Q: What does r²SCAN give for a (111) slab of O4SiZn2 (I-42d, #122)?
A: The surface energy γ is 1.35 J/m².

Q: What does r²SCAN give for a (001) slab of N5ThY4 (I4/mmm, #139)?
A: The surface energy γ is 1.08 J/m².

Task: estimate the r2SCAN+rVV10 result for a (011) slab of B4O7Pb (Pmn2_1, #31).
Answer: surface energy γ 1.19 J/m²

Task: estimate the r²SCAN result for a (210) slab of In3Nb13 (Fm-3, #202).
Answer: surface energy γ 2.21 J/m²

Task: estimate the r2SCAN+U result for a (201) slab of Hg2Mn3O8 (C2/m, #12).
Answer: surface energy γ 1.06 J/m²

Q: What does r2SCAN+rVV10 give for a (20-21) slab of AlCsF4 (P-62m, #189)?
A: The surface energy γ is 0.53 J/m².

Task: estimate the r2SCAN+rVV10 result for the (102) surface of Cu2InAlSe4 (I-4).
Answer: surface energy γ 0.63 J/m²

Q: What does r²SCAN give for a (11-20) slab of Al2InN3 (P6_3mc, #186)?
A: The surface energy γ is 1.66 J/m².

Q: What does r²SCAN give for a (10-13) slab of Ba3Nb2O9Sr (P6_3/m, #176) (remark: may be polar)?
A: The surface energy γ is 0.97 J/m².

Task: estimate the r²SCAN result for a (310) slab of Fe7Ti (Im-3m, #229).
Answer: surface energy γ 2.44 J/m²

Task: estimate the r²SCAN result for the (10-11) surface of Hf2InC MAX phase (P63/mmc).
Answer: surface energy γ 2.08 J/m²

Task: estimate the r2SCAN+rVV10 result for the (201) surface of ZrSb (P213).
Answer: surface energy γ 1.43 J/m²

Q: What does r²SCAN give for a (001) slab of ordered Rb0.8Na0.2TaO3 (Pm, #6) (remark: may be polar)?
A: The surface energy γ is 0.92 J/m².

Q: What does r²SCAN give for a (102) slab of orthorhombic perovskite AlO3Sc?
A: The surface energy γ is 1.83 J/m².

Q: What does r²SCAN give for a (100) slab of Fe4Zn9 (I-43m, #217)?
A: The surface energy γ is 1.53 J/m².

Q: What does r2SCAN+rVV10 give for a (311) slab of sulvanite Cu3NbSe4 (P-43m, #215) (remark: may be polar)?
A: The surface energy γ is 0.77 J/m².

Q: What does r²SCAN give for a (01-15) slab of alpha-Al2O3 (R-3c, #167)?
A: The surface energy γ is 2.26 J/m².
In experiments on Al2O3 (R-3c), the mean surface energy is 1 J/m² (from equilibrium with liquid nickel, sessile drop).

Q: What does r²SCAN give for a (001) slab of CaCdSe2 (P4/nmm, #129)?
A: The surface energy γ is 0.28 J/m².

Q: What does r2SCAN+rVV10 give for the (01-11) surface of Ga3O3(PO4) (R3m)?
A: The surface energy γ is 1.67 J/m².

Q: What does r²SCAN give for the (130) surface of MgRu2P (Cmcm)?
A: The surface energy γ is 1.65 J/m².

Q: What does r²SCAN give for a (10-11) slab of Hf2Mn3Ta (P6_3/mmc, #194)?
A: The surface energy γ is 2.31 J/m².

Task: estimate the DFT-LDA result for the (103) surface of Zr3SiO8 (I-42m).
Answer: surface energy γ 1.72 J/m²

Q: What does r²SCAN give for a (0001) slab of LaSe2Tl (R-3m, #166) (remark: may be polar)?
A: The surface energy γ is 0.68 J/m².

Task: estimate the r²SCAN result for the (111) surface of Th2Tl (I4/mcm).
Answer: surface energy γ 1.12 J/m²

Q: What does r2SCAN+rVV10 give for a (102) slab of Al2SnTe (I-42d, #122)?
A: The surface energy γ is 0.71 J/m².

Q: What does r²SCAN give for a (110) slab of half-Heusler MgPdSb (F-43m, #216)?
A: The surface energy γ is 0.96 J/m².

Task: estimate the r2SCAN+rVV10 result for a (0001) slab of CCl2Ho2 (R-3m, #166).
Answer: surface energy γ 0.12 J/m²

Q: What does r²SCAN give for a (210) slab of Cs2GeTe4 (Pnma, #62) (remark: perhaps lowered by a distortion)?
A: The surface energy γ is 0.25 J/m².

Task: estimate the r²SCAN result for a (111) slab of half-Heusler PtSnZr.
Answer: surface energy γ 1.71 J/m²

Task: estimate the r²SCAN result for a (21-31) slab of Ag12Al5Sr2 (R-3m, #166).
Answer: surface energy γ 1.00 J/m²

Task: estimate the r²SCAN result for the (110) surface of HgCd2 (I4/mmm).
Answer: surface energy γ 0.34 J/m²

Task: estimate the GGA-PBEsol result for the (001) surface of Nb3Pd (Cmmm).
Answer: surface energy γ 2.07 J/m²